First-principles data

1. RbZn4Sb3O12 (R3): HSE06 computed band gap 3.6 eV
2. KCuPuS3 (Cmcm): r2SCAN computed band gap 0.2 eV
3. C18H8N2 (P21/c): HSE06 computed band gap 2.7 eV
4. Ca2Rh3Ir (P63/mmc): HSE06 computed band gap 0.0 eV
5. Y4SiSb2 (I-42d): r2SCAN+rVV10 computed band gap 0.0 eV
6. FeCo2 (P4/mmm): r2SCAN computed band gap 0.0 eV
7. YSc3Hf2N6 (C2/m): r2SCAN computed band gap 0.0 eV
8. Sm3Ga5O12 garnet: HSE06 (remark: 4f levels left out) computed band gap 5.1 eV
9. SrAu(SeO3)2 (C2/c): HSE06 computed band gap 2.3 eV
10. YNiCuIn (F-43m): r2SCAN computed band gap 0.0 eV
11. CaNiRhAs2 (P4/nmm): r2SCAN computed band gap 0.0 eV
12. Cd4Be3Si3O12Te (P-43n): r2SCAN computed band gap 3.5 eV
13. Rb3(B12H12)Cl (R-3m): HSE06 computed band gap 6.4 eV
14. U(BH4)3 (Fm-3c): HSE06 computed band gap 2.4 eV
15. Na2Be2Si3O9 (Pnma): HSE06 computed band gap 6.4 eV
16. Na6AgF12 (R-3): r2SCAN computed band gap 0.0 eV
17. USn2S4 (Pbam): HSE06 computed band gap 1.7 eV
18. C14H9IN2 (P-1): r2SCAN+rVV10 computed band gap 2.2 eV
19. SrMg2Al2N4 (Cm): HSE06 computed band gap 3.7 eV
20. RbNiAsF6 (P3): HSE06 computed band gap 5.5 eV
21. Ag4Te2S (C2/m): HSE06 computed band gap 0.0 eV
22. CsAsP2O8 (R-3): HSE06 computed band gap 5.5 eV
23. Rb4AgAuBi2 (C2/m): HSE06 computed band gap 1.4 eV
24. ScCoBC (P4/nmm): r2SCAN computed band gap 0.0 eV
25. Ra2LuO3Cl (P4/nmm): HSE06 computed band gap 4.9 eV
26. C6H6Cl2KNO3S (P21/c): HSE06 computed band gap 4.4 eV
27. AgRh2F11 (I4/mcm): HSE06 computed band gap 1.1 eV
28. YAuO3 (P21/m): HSE06 computed band gap 2.7 eV
29. Ni6Zn2Ge (P-62m): HSE06 computed band gap 0.0 eV
30. LiNbO2F2 (P21/c): HSE06 computed band gap 5.1 eV
31. Y3Cu (P4/mmm): r2SCAN computed band gap 0.0 eV
32. Ba8Bi5Sb (I-4): HSE06 computed band gap 0.0 eV